Simulation summary

Formula	Case	Functional	Remark	Result
interstitial F at the Σ7 (321)[-111] symmetric tilt grain boundary in CsCl-type NiAl	one solute atom per 0.92 nm²	RPBE	not checked against measurements	most negative segregation energy from an interstitial site in bulk NiAl (negative if segregation is favoured) -1.66 eV
interstitial O at the coincidence interface of NiAl(110) with Ta-terminated WC-type TaN(0001)	most stable interstitial site, one solute atom per 1.51 nm², matched at 13:20 surface cells, rotated by 16.1°, TaN strained by 1.5% and -0.6%	r²SCAN	not checked against measurements; an idealized interface, with no sites tried inside the TaN	E_seg relative to a bulk NiAl interstitial site (negative = bound) -2.54 eV
interstitial N at the coincidence interface of NiAl(110) with Ru(0001)	one solute atom per 0.93 nm², matched at 8:15 surface cells, rotated by 30°, Ru strained by -0.2% and -2.2%	RPBE	not checked against measurements; an idealized interface, with no sites tried inside the Ru	most negative segregation energy from an interstitial site in bulk NiAl (negative if segregation is favoured) -1.01 eV
interstitial F at the coincidence interface of NiAl(110) with bcc Ta(110)	one solute atom per 0.70 nm², matched at 2:3 surface cells, rotated by 0°, Ta strained by 0.1% and 0.1%	GGA-PBEsol	not checked against measurements; an idealized interface, with no sites tried inside the Ta	most negative segregation energy from an interstitial site in bulk NiAl (negative if segregation is favoured) -2.43 eV